{"formula": "wurtzite AlN", "sg": "P63mc", "case": "S on N's site next to a vacancy of N, charge +1, spin 1/2, about C1 symmetry, nucleus: Al with 3 N at 1.87 to 1.89 Å, 3.12 Å from the atom with the most spin", "xc": "DD-PBE0 on HSE06 geometries", "remark": "the isotropic part lacks core polarization", "isotropic component of the aluminum-27 hyperfine interaction [MHz]": 157, "b(²⁷Al) = (A∥ − A_iso)/2 [MHz]": 13.4}
{"formula": "theta-aluminum(III) oxide", "case": "F dopant on an O site complexed with a missing O atom, charge 0, spin 1/2, on the O site with 3 Al at a mean 1.83 Å and the O site with 3 Al at a mean 1.79 Å, about C1 symmetry, nucleus: Al with 2 O at 1.82 to 1.85 Å and 1 Al at 2.46 Å, with the most spin", "xc": "HSE", "remark": "the isotropic part lacks core polarization", "isotropic component of the aluminum-27 hyperfine interaction [MHz]": 13.7, "b(²⁷Al) = (A∥ − A_iso)/2 [MHz]": 33.6}